transition-state theory on HSE06-D3(BJ)//r2SCAN+rVV10 predicts that the reaction O-SiMe2Cl* + H2O → O-SiMe2(OH)* + HCl (co-reactant's ligand exchange; following O-H* + SiMe2Cl2 → O-SiMe2Cl* + HCl; the grafted Si is bonded to one O of the surface) on SiO2(101) (α-cristobalite, 4.9 single silanols/nm²) (1.63 nm² cell) (remark: r2SCAN+rVV10 missed its lab check on barriers; a higher saddle may lie on the way) has a log10 of the rate constant of crossing the barrier in s⁻¹ (from the adsorbed state, 300 °C) of 1.1 and a log10 of the rate constant of crossing the barrier in s⁻¹ (from the adsorbed state, 400 °C) of 2.5.